{"compound": "tetragonal Co₄P₂Zr", "space_group": "P4₂/mnm", "system": "(001) surface plane, 8.7 Å thick film", "method": "HSE06 hybrid DFT", "DOS within ~0.2 eV of EF [states/eV per atom]": 0.217, "electron spin polarization in an energy window around EF [%]": 10.03, "largest atomic spin magnetic moment [μ_B]": 1.789}
{"compound": "tetragonal Br₅ClCs₂Ir", "space_group": "I4mm", "system": "(100) surface plane, 7.4 Å thick film", "method": "DFT (PBEsol)", "DOS within ~0.2 eV of EF [states/eV per atom]": 0.835, "electron spin polarization in an energy window around EF [%]": -75.07, "largest atomic spin magnetic moment [μ_B]": 0.526}
{"compound": "tetragonal BaGe₂Mn₂", "space_group": "I4/mmm", "system": "(100) surface plane, 8.1 Å thick film", "method": "DFT (PBEsol)", "DOS within ~0.2 eV of EF [states/eV per atom]": 0.635, "electron spin polarization in an energy window around EF [%]": -19.44, "largest atomic spin magnetic moment [μ_B]": 2.676}
{"compound": "trigonal CoSTe", "space_group": "P3m1", "method": "rVV10", "DOS within ~0.2 eV of EF [states/eV per atom]": 0.599, "⟨vF⟩ [10⁵ m/s]": 4.331, "modulus of rigidity (Hill average) [GPa]": 20.20, "modulus of elasticity (Hill average) [GPa]": 53.90, "single-crystal elastic constant C11 [GPa]": 125.8, "single-crystal elastic constant C12 [GPa]": 50.45}
{"compound": "L21 AlPd₂Ti", "system": "(110) surface plane, 6.6 Å thick film", "method": "SOGGA", "remark": "doubtful", "DOS within ~0.2 eV of EF [states/eV per atom]": 0.652}
{"compound": "monoclinic Au₃Cu₂", "space_group": "C2/m", "system": "(001) surface plane, 8.9 Å thick film", "method": "r2SCAN meta-GGA", "remark": "doubtful: the k-mesh, or the interpolation on it, may be too coarse", "DOS within ~0.2 eV of EF [states/eV per atom]": 0.254}
{"compound": "orthorhombic Al₂MoTi", "space_group": "Imm2", "system": "(100) surface plane, 12.2 Å thick film", "method": "HSE06 hybrid DFT", "DOS within ~0.2 eV of EF [states/eV per atom]": 0.442}
{"compound": "LaScSe2", "space_group": "R-3m", "system": "(11-20) surface, 11.9 Å film", "method": "DFT (PBEsol)", "DOS within ~0.2 eV of EF [states/eV per atom]": 0.552}
{"compound": "hexagonal PtSnY", "space_group": "P-62m", "system": "(10-10) surface plane, 19.3 Å thick film", "method": "DFT (PBEsol)", "DOS within ~0.2 eV of EF [states/eV per atom]": 0.462}
{"compound": "Sc3C", "space_group": "R-3m", "method": "DFT (PBEsol)", "DOS within ~0.2 eV of EF [states/eV per atom]": 1.282, "⟨vF⟩ [10⁵ m/s]": 1.543, "modulus of rigidity (Hill average) [GPa]": 25.40, "modulus of elasticity (Hill average) [GPa]": 68.20, "single-crystal elastic constant C11 [GPa]": 152.1, "single-crystal elastic constant C12 [GPa]": 56.03}
{"compound": "L12 Pt₃Sn", "system": "(111) surface plane, 4.6 Å thick film", "method": "r2SCAN meta-GGA", "DOS within ~0.2 eV of EF [states/eV per atom]": 1.002}
{"compound": "Ag₅Zr₃", "system": "slab model of the (110) surface, about 7 Å thick, with gold in place of the outermost silver", "method": "DFT (PBEsol)", "DOS within ~0.2 eV of EF [states/eV per atom]": 0.674}